Within r2SCAN, PrCoSb2 (space group P4/nmm) (remark: 4f moments left out) is found to have a log moment slope with log volume of 1.12 and a hydrostatic bulk modulus of 71.9 GPa.
Within r2SCAN, Ga₅Pd₅La₂ (space group Pmmm, #47) is found to have an electrons per atom (filled shells, Ga 4s) of 1.1, a band centre from the Fermi level (filled shells, Ga 4s) of -6.75 eV, an electrons per atom (filled shells, Ga 4p) of 2.2 and a band centre from the Fermi level (filled shells, Ga 4p) of -3.19 eV.
Within r2SCAN, InZn₆Ti₅ (space group Immm, #71) is found to have a plasma frequency of 2.61 eV, a rms Fermi velocity of 3.22 ×10⁵ m/s, a resistivity times mean free path of 25.7 ×10⁻¹⁶ Ω m², a lowest plasma frequency of 1.56 eV, a highest plasma frequency of 3.86 eV and a resistivity times mean free path along best axis of 12.5 ×10⁻¹⁶ Ω m².
ScGe (scandium monogermanide) (space group I4₁/amd, #141) was studied in r2SCAN, where its absorption of a small sphere in water (400 to 700 nm) equals 14 μm²/μm³ and its absorption of a small sphere in water (700 to 1350 nm) equals 6.1 μm²/μm³.
Within r2SCAN, Rh₂NiSc (space group P4/mmm, #123) is found to have a field gradient Vzz (Sc) of -0.27 ×10²¹ V/m², a field gradient's asymmetry (Sc) of 0.00, a quadrupole coupling size (Sc) of 1.44 MHz, a highest NQR line (Sc) of 0.309 MHz, a field gradient Vzz (Ni) of 0.17 ×10²¹ V/m² and a field gradient's asymmetry (Ni) of 0.00.
Cu3Ag3Zn2 (space group Amm2) was studied in r2SCAN, where its unscreened plasma energy of free electrons equals 7.94 eV, its least unscreened plasma energy over polarisations equals 7.31 eV, its plasmonic quality −ε1/ε2 at 633 nm equals 3.4, its sunlight absorbed by an opaque piece equals 16 %, its daylight through a 10 nm film equals 43 % and its width of hyperbolic range equals 0.00 eV.
Within r2SCAN+rVV10, TmRbS₂ (space group R3̄m, #166) is found to have an elastic constant (C11) of 100 GPa, an elastic constant (C12) of 26.5 GPa, an elastic constant (C13) of 28.9 GPa, an elastic constant (C33) of 93.7 GPa, an elastic constant (C44) of 32.2 GPa and an elastic constant (C14) of 12.2 GPa.
Pd₃Ba₂ (space group Cmce, #64) was studied in r2SCAN, where its shear modulus equals 17.9 GPa, its Young's modulus equals 48.7 GPa, its Poisson ratio equals 0.36, its density equals 7.75 g/cm³, its hydrostatic bulk modulus equals 56.6 GPa and its universal anisotropy index equals 0.80.